DFT results

[PBEsol on r2SCAN+rVV10 geometries] unsupported 4-cation-layer slab model of the rutile (P42/mnm) TiO2 (110) surface, 2×1 cell, with 5 H2O taken up on each face per 38 Å² cell (remark: not checked against measurements; these methods wrongly put other TiO2 phases below rutile): 0 K formation energy E_f relative to bulk rutile (P42/mnm) and H2O(g) = -317.1 meV per cation